HSE06 run on Ge5Si in P21, monoclinic, Al replacing Ge (site 2 of 5), 1-in-20 replacement finished: substitution energy E_sub = 0.63 eV
r2SCAN run on FeBiO3 in R-3, rhombohedral, Sb replacing Bi, 1-in-8 replacement (remark: doubtful: it includes the strain energy of another functional's geometry) finished: substitution energy E_sub = -0.68 eV
r2SCAN run on Cu6Pd in R-3m, rhombohedral, Pt replacing Cu (site 3 of 3), 1-in-24 replacement finished: substitution energy E_sub = -0.58 eV
r²SCAN+D3(BJ) run on enargite Cu3AsS4, Ti replacing As, 1-in-4 replacement finished: substitution energy E_sub = -3.66 eV
AM05 run on ZnHf2 in I4/mmm, tetragonal, Ti replacing Hf, 1-in-18 replacement (remark: doubtful: it includes the strain energy of another functional's geometry) finished: substitution energy E_sub = 0.11 eV
vdW-DF run on MgAu5Ag2 in C2/m, Cd substituting for Mg, 1 in 4 (remark: doubtful: it includes the strain energy of another functional's geometry) finished: substitution energy E_sub = 1.19 eV
rev-vdW-DF2 run on TiTa2Si2C5 in P3m1, trigonal, B replacing C (next to 4 Si), 1-in-15 replacement (remark: doubtful: it includes the strain energy of another functional's geometry) finished: substitution energy E_sub = 0.61 eV
HSE06 run on PdAsO4 in I41md, tetragonal, Sn replacing As, 1-in-6 replacement finished: substitution energy E_sub = -2.10 eV
MACE-MPA-0+D3(BJ) (machine-learned potential) run on Mo2Se3Te in P-6m2, hexagonal, Cl replacing Te, 1-in-6 replacement finished: substitution energy E_sub = -0.63 eV
SevenNet-0 (machine-learned potential) run on Sr2In3 in C2/m, Hg substituting for In (site 1 of 3), 1 in 18 finished: substitution energy E_sub = -0.07 eV
HSE06 run on D019 Ir3Mo, Au replacing Ir, 1-in-18 replacement finished: substitution energy E_sub = 2.10 eV
TM run on AgPd5Si in P4/mmm, tetragonal, Ni replacing Pd (12-fold site), 1-in-20 replacement (remark: doubtful: it includes the strain energy of another functional's geometry) finished: substitution energy E_sub = 0.77 eV
r²SCAN+rVV10 run on Sr3Ga2Sn3 in P21/m, In substituting for Sn (9-fold site), 1 in 12 finished: substitution energy E_sub = 0.32 eV
PBEsol run on stannite Cu2CdSnSe4 in I-42m, Hf substituting for Sn, 1 in 4 finished: substitution energy E_sub = -1.66 eV
HSE06 run on Ta2Si in I4/mcm, Pt substituting for Ta, 1 in 16 finished: substitution energy E_sub = 0.44 eV
r2SCAN run on La2Zn3Al6 in P31m, Hf substituting for La, 1 in 6 finished: substitution energy E_sub = 2.01 eV